Compound  Symmetry  System  Functional  Remark  ω_max(Γ) [cm-1]
orthorhombic RaAlInTe4  I222, #23  -1.2% uniaxial strain along [100]  HSE06  without LO-TO splitting  316
MgYZnGa  F-43m  -  PBEsol  without LO-TO splitting  217
tetragonal AgPt  P4/nmm, #129  -  r2SCAN  without LO-TO splitting  179
hexagonal SrCaNCl  P6_3mc, #186  -  PET-MAD-S 1.6 (machine-learned potential)  without LO-TO splitting  485
TiHfO4  I41/a  -  LDA  without LO-TO splitting  788
rhombohedral HgGa4As4Se  R3m, #160  -  HSE06  without LO-TO splitting  277
orthorhombic ordered Ga0.5Al0.5P0.5Sb0.5  Pmm2, #25  -  PBEsol  without LO-TO splitting  395
cubic NbPt3  Pm-3m, #221  +1% biaxial strain in the (001) plane  r2SCAN  without LO-TO splitting  164